Computed values

* HF/Si(100)-(2×1)-H (one H bonded to each dimer atom), molecular adsorption, coverage 0.85 nm⁻²: RPA@PBEsol//r2SCAN+rVV10 (remark: not checked against measurements) adsorption energy E_ads (negative = exothermic) -0.10 eV
* CO2 adsorbed on bare α-quartz SiO2(0001), closed by siloxane bridges, coverage 0.70 per nm², intact: r2SCAN+rVV10 (remark: not checked against measurements) adsorption energy E_ads (negative = exothermic) -0.22 eV
* atomic H adsorbed on bare anatase TiO2(001), coverage of 0.78 nm⁻²: HSE06-D3//r2SCAN+rVV10 (remark: not checked against measurements; the program warned about an electronic state; a self-trapped state could be lower; the gap nearly closes, so it's sensitive to the cell and method; the real surface's reconstruction is left out) adsorption energy E_ads (negative = exothermic) -2.62 eV, adsorption energy E_ads, with ½ E(H₂) as the adsorbate reference -0.36 eV
* CH₂-adsorbed hydroxylated m-HfO₂ (1̄11) surface, 2.3 bridging and 2.3 terminal OH groups/nm², molecular adsorption, coverage 0.76 nm⁻²: HSE06-D3//r2SCAN+rVV10 (remark: not checked against measurements; at best metastable, as a reacted form is lower in r2SCAN+rVV10; a bond of the surface opens) adsorption energy E_ads (negative = exothermic) -2.83 eV
* SiH4 adsorbed on Mo(110) precovered with 2.7 N(CH3)2 per nm², 1.12 nm² cell: r2SCAN+rVV10//rev-vdW-DF2 (remark: the same calculation in rev-vdW-DF2 missed its lab check on clean surfaces; the layer rearranges into a higher form than its reference, and a lower one may exist; an adsorbed state may be short-lived; it may split as it lands) E_ads (negative if bound) -2.67 eV, change in E_ads with respect to the pristine surface (positive = less strongly bound) 0.11 eV
* HCl adsorbed on Cu(100), with half a layer of Cl in fourfold hollows (c(2×2)), coverage 0.99 per nm², intact: vdW-DF2 (remark: not checked against measurements) adsorption energy E_ads (negative = exothermic) -0.18 eV
* CH₃OH adsorbed at the Si-terminated (011) face of MnP-structured RhSi, with axes b < a < c: optB88-vdW//rev-vdW-DF2 (remark: the same calculation in rev-vdW-DF2 missed its lab check) E_ads (negative if bound) -0.91 eV, E_form (ref. CH₄(g), H₂O(g), H₂(g)) 0.24 eV
* AlMe2Cl adsorbed on amorphous Al2O3 with 7.2 F per nm², molecular adsorption, coverage 0.90 nm⁻²: RPBE-D3//r2SCAN+rVV10 (remark: not checked against measurements; one small patch, and a learned potential made the glass; counts from the monomer, though the vapour can be largely dimers; the surface is metastable, as it has a lower form; a bond of the surface opens) adsorption energy E_ads (negative = exothermic) -1.72 eV
* Si-terminated hexagonal MoSi₂(101̄1) with adsorbed SiCl₃OH: RPBE//rev-vdW-DF2 (remark: the same calculation in rev-vdW-DF2 missed its lab check) E_ads (negative if bound) 0.14 eV, formation energy (gas-phase reference states: H₂O, SiH₄, HCl, H₂) -2.69 eV
* Ru(cymene)(chd) adsorbed on Ru(10-11), chd: 1,3-cyclohexadiene, cymene: p-cymene: rev-vdW-DF2 (remark: this method missed its lab check) E_ads (negative if bound) -1.99 eV, formation energy, ΔE_form, using solid Ru, CH₄ gas and H₂ gas as references 13.89 eV
* adsorbed CH₃NCH₂ on N/Ti-terminated TiN(100): RPBE//rev-vdW-DF2 (remark: the same calculation in rev-vdW-DF2 missed its lab check) E_ads (negative if bound) -0.27 eV, E_form (ref. CH₄(g), NH₃(g), H₂(g)) 3.04 eV
* O₃ adsorbate on Ir(111) precovered with acetylacetonate (acac) at an areal density of 3.1 nm⁻², 1.61 nm² cell, acac: acetylacetonate: r2SCAN+rVV10//rev-vdW-DF2 (remark: the same calculation in rev-vdW-DF2 missed its lab check on clean surfaces; the layer rearranges into a higher form than its reference, and a lower one may exist; an adsorbed state may be short-lived; it may split as it lands; the layer has a lower arrangement that the search missed; the search may have missed a lower arrangement of the layer) E_ads (negative if bound) -3.18 eV
* Cl₂ on H-terminated Si₀.₅Ge₀.₅(100)-(2×1), with one H per dimer atom, molecular adsorption, coverage 0.82 nm⁻²: r2SCAN+rVV10 (remark: not checked against measurements; one random arrangement of the alloy; at best metastable, as a reacted form is lower in r2SCAN+rVV10) adsorption energy E_ads (negative = exothermic) -0.30 eV
* Hf(NMe2)4 adsorbed on bare monoclinic ZrO2(-111), coverage 0.75 per nm², intact: RPA@PBEsol//r2SCAN+rVV10 (remark: not checked against measurements) adsorption energy E_ads (negative = exothermic) -3.42 eV
* clean C54-TiSi₂(001) with adsorbed HCOOH, molecular adsorption, coverage 0.64 nm⁻²: rev-vdW-DF2 (remark: not checked against measurements; the thin slab distorts; the surface is metastable, as it has a lower form) adsorption energy E_ads (negative = exothermic) -2.05 eV
* N₂O on fluorinated cubic bixbyite In₂O₃(111) at 10.1 F nm⁻², molecular adsorption, coverage 0.56 nm⁻²: RPBE-D3//r2SCAN+rVV10 (remark: not checked against measurements; one of several forms of this termination) adsorption energy E_ads (negative = exothermic) -0.24 eV